Computed values

We ran HISS on the GaNiTa(10-10) surface in P-62m, #189 (21.7 Å film) and found that its work function is 4.40 eV. We ran r2SCAN+SOC on the (11-20) surface of Zr2GaN in R3m (6.4 Å film) and found that its work function is 3.08 eV. We ran GGA-PBEsol on the ReSeTe(001) surface in F-43m, #216 (15.3 Å film) and found that its work function is 4.66 eV. When the Rh₂YCa(110) surface in P4/mmm, #123 (4.8 Å film) is calculated with r²SCAN, the work function is 3.18 eV. When a (010) thin film of PtCa₂P (about 9 Å thick (on the ordered crystal's own axes), with Ba for the outermost Ca) is calculated with r²SCAN, the work function is 2.51 eV. When the Mn₂B(101) surface in I4/mcm, #140 (4.7 Å film) is calculated with GGA-PBEsol (remark: doubtful), the work function is 4.27 eV. When the Ru₂Mo(0001) surface in P6₃/mmc, #194 (6.5 Å film) is calculated with HSE, the work function is 4.26 eV. When the (100) surface of LaPdGe2Si in I4mm (8.9 Å film) is calculated with r2SCAN+D3(BJ)-ATM, the work function is 3.75 eV. We ran r²SCAN on a (11-20) film of Mg3Pd (about 12 Å thick, with Cd for the outermost Mg) and found that its work function is 4.16 eV. When the GaZn₄Pt₅(101) surface in P4/mmm, #123 (11.2 Å film) is calculated with GGA-PBEsol, the work function is 4.83 eV. We ran HSE on the SnAu₉(010) surface in C2/m, #12 (4.2 Å film) and found that its work function is 4.91 eV. When the Al₂Y₄O(100) surface in I4/mmm, #139 (11.4 Å film) is calculated with SOGGA, the work function is 3.00 eV. We ran GGA-PBEsol on the In₂Y₆N(111) surface in Fm-3m, #225 (16.6 Å film) and found that its work function is 3.59 eV. We ran GGA-PBEsol on a (11-20) thin film of In₂AuNi (about 8 Å thick, with Sn for the outermost In) and found that its work function is 4.50 eV. We ran HSE on the Cu₃Sc₃SiGe₂(10-10) surface in P-62m, #189 (16.7 Å film) and found that its work function is 3.06 eV. We ran GGA-PBEsol on the RuTaSi(010) surface in Pnma, #62 (7.7 Å film) and found that its work function is 4.77 eV. When the CuPt₃Sc₃Ge₂(10-10) surface in P-62m, #189 (22.7 Å film) is calculated with HISS, the work function is 4.00 eV. We ran GAM on the Al₃Co₂Fe(110) surface in P4/mmm, #123 (6.0 Å film) (remark: doubtful) and found that its work function is 4.59 eV. When the Al₈Ir₂Ge(010) surface in C2/m, #12 (14.2 Å film) is calculated with rev-vdW-DF2, the work function is 4.43 eV. We ran HSE on the Cu₅NiRu₂(11-20) surface in P3m1, #156 (6.4 Å film) and found that its work function is 4.50 eV. When the IrPdTe₃(010) surface in Cmc2₁, #36 (10.4 Å film) is calculated with HSE, the work function is 5.02 eV. We ran HSE on the Pt₈Ge(100) surface in I4/mmm, #139 (16.5 Å film) and found that its work function is 5.12 eV. When the (10-10) surface of Zr8NO2 in P-3m1 (17.5 Å film) is calculated with DFT-LDA, the work function is 2.83 eV. When the (100) surface of SrMgAg in Pnma (7.7 Å film) is calculated with DFT-LDA, the work function is 3.54 eV. When the Pd₂ZrSi₂(010) surface in Cmc2₁, #36 (16.8 Å film) is calculated with r²SCAN, the work function is 4.36 eV. When a (11-20) thin film of TiNaS₂ (about 10 Å thick, with K for the outermost Na) is calculated with HSE, the work function is 2.94 eV. We ran optPBE-vdW on the Fe₃Ti₂Sc(110) surface in P4/mmm, #123 (12.5 Å film) and found that its work function is 4.28 eV. We ran r²SCAN on the TaZr₃C₂N₂(11-20) surface in R-3m, #166 (4.8 Å film) and found that its work function is 3.24 eV. We ran HSE on the PdMn₂Hf₃(101) surface in P4/mmm, #123 (9.0 Å film) and found that its work function is 3.55 eV. When the InAg(10-10) surface in P6/mmm, #191 (18.1 Å film) is calculated with GGA-PBEsol, the work function is 4.13 eV. When the AuV₆(10-10) surface in R-3, #148 (12.9 Å film) is calculated with HSE, the work function is 4.28 eV. We ran HSE on the (110) surface of CoNi2Sn4 in C2/m (11.3 Å film) and found that its work function is 4.49 eV.